DFT results

1. interstitial B at the coincidence interface of tetragonal WSi2(110) with Ta-terminated WC-type TaN(0001), one solute atom per 0.71 nm², matched at 4:9 surface cells, rotated by 0.2°, TaN strained by 3.1% and 2.3%: r²SCAN (remark: not checked against measurements; an idealized interface, with no sites tried inside the TaN) segregation energy from an interstitial site in bulk WSi2 (negative if bound) (most stable site) -2.45 eV